DFT results

## MoS2Te2W (#156), neutral antisite molybdenum on the tungsten sublattice, 24-atom supercell, referenced to the pure elements
optB88-vdW results
remark: doubtful: it includes the strain energy of another functional's geometry
formation energy: -0.46 eV

## ordered Ga0.625Al0.375N (#8)
GGA-PBEsol results
lattice constant a: 10.24 Å
lattice constant b: 6.309 Å
lattice constant c: 7.486 Å